DFT results

Within HSE06 hybrid DFT, orthorhombic Cs₂RbMgCl₅ (cesium rubidium magnesium chloride) (space group Immm) is found to have a calculated band gap of 5.8 eV.

rhombohedral Mn₂(SO₄)₃ (space group R-3) was studied in r²SCAN+U shifted to the HSE06 gap, where its refractive index at 589 nm (across c) equals 1.64 and its refractive index at 589 nm (along c) equals 1.26.

Within r²SCAN+rVV10, C12H12Cl4CuN2 (space group P-1) is found to have a quadrupole coupling size (Cu) of 39.8 MHz and a highest NQR line (Cu) of 19.9 MHz.

NaPtAtO6 (space group P312) was studied in r2SCAN meta-GGA, where its distance to the next valence band equals 0.03 eV.

Ca2InSn (space group Fm-3m) was studied in r2SCAN meta-GGA, where its reflectance (450 nm) equals 44 %, its reflectance (550 nm) equals 60 %, its reflectance (633 nm) equals 66 % and its reflectance (650 nm) equals 67 %.

Within r2SCAN meta-GGA, tetragonal CaLa₅Y₄ intermetallic (space group P4/mmm) is found to have a nearest neighbours (La–Y) of 3.66 Å and a nearest neighbours (Ca–Ca) of 3.77 Å.

Mn5Fe(PO4)6 (space group P1) was studied in r²SCAN+U, where its shear modulus equals 45.5 GPa, its Young's modulus equals 123 GPa, its Poisson ratio equals 0.35, its density equals 3.47 g/cm³, its hydrostatic bulk modulus equals 141 GPa and its universal anisotropy index equals 1.8.

Within r2SCAN meta-GGA, tetragonal V₄RuGa intermetallic (space group P4/mmm) is found to have a log moment slope with log volume of 2.43 and a hydrostatic bulk modulus of 184 GPa.

Within r2SCAN meta-GGA, cubic LaYCuAg intermetallic (space group F-43m) is found to have an interband ε2 (3 eV) of 8.0 and an interband ε2 (5 eV) of 4.7.

Within r2SCAN meta-GGA, tetragonal Ca₅Pt₂Au intermetallic (space group I4/mcm) is found to have a colour CIELAB (L*) of 81, a colour CIELAB (a*) of -2, a colour CIELAB (b*) of 11 and a colour CIELAB (C*) of 11.

triclinic CsKCo₂Cl₈ (cesium potassium cobalt chloride) (space group P-1) was studied in r²SCAN+U+rVV10 shifted to the HSE06 gap, where its refractive index at 589 nm (at 55° from b) equals 1.88, its refractive index at 589 nm (at 37° from c) equals 1.91 and its refractive index at 589 nm (at 48° from b) equals 1.92.

orthorhombic LaPt₄Al intermetallic (space group Cmmm) was studied in r2SCAN meta-GGA, where its interband ε2 (0.5 eV) equals 84, its interband ε2 (0.75 eV) equals 52, its interband ε2 (1 eV) equals 41, its interband ε2 (1.25 eV) equals 33, its interband ε2 (1.5 eV) equals 25 and its interband ε2 (2 eV) equals 20.

Cs3NaPu2O9 (space group P-3m1) was studied in HSE06 hybrid DFT, where its calculated band gap equals 2.7 eV.

rhombohedral Rb₂Zn₃AcF₁₂ (rubidium zinc actinium fluoride) (space group R-3m) was studied in r2SCAN meta-GGA, where its plasma frequency equals 0.93 eV, its rms Fermi velocity equals 0.99 ×10⁵ m/s, its resistivity times mean free path equals 62.1 ×10⁻¹⁶ Ω m², its lowest plasma frequency equals 0.19 eV, its highest plasma frequency equals 1.13 eV and its resistivity times mean free path along best axis equals 42.4 ×10⁻¹⁶ Ω m².

triclinic C₁₁H₁₁ClN₂O₃ (space group P-1) was studied in r²SCAN+rVV10, where its electron mass (at 3° from a) equals 3.0 m_e, its electron mass (at 14° from [01−1]) equals 5.9 m_e and its electron mass (at 25° from [1−1−1]) equals 32 m_e.

orthorhombic SrIrGaAl₃ intermetallic (space group Pmma) was studied in r2SCAN meta-GGA, where its field gradient Vzz (Sr) equals -5.08 ×10²¹ V/m², its field gradient's asymmetry (Sr) equals 0.82, its quadrupole coupling size (Sr) equals 37.5 MHz, its highest NQR line (Sr) equals 5.89 MHz, its field gradient Vzz (Ga) equals 1.22 ×10²¹ V/m² and its field gradient's asymmetry (Ga) equals 0.58.